Calculated properties

## PdAu$_{2}$Al$_{6}$ (100) surface in Immm, 4.2 Å thin film
PBEsol results
D(E) averaged from about 0.2 eV below to about 0.2 eV above E$_{F}$: 0.562 states/eV per atom

## HfPdNiAl in P-3m1, (11-20) surface, 10.4 Å film
r2SCAN results
average nearest-neighbor distance: 2.498 Å
film thickness (nucleus to nucleus): 8.480 Å
minimum interatomic distance: 2.398 Å

## W$_{2}$NiIr$_{3}$Co$_{2}$ in Pm
AM05 results
D(E) averaged from about 0.4 eV below to about 0.4 eV above E$_{F}$: 0.767 states/eV per atom

## VFePt$_{2}$ (001) surface in Pmmn, 9.4 Å thin film
PBEsol results
remark: doubtful
vacuum work function: 5.20 eV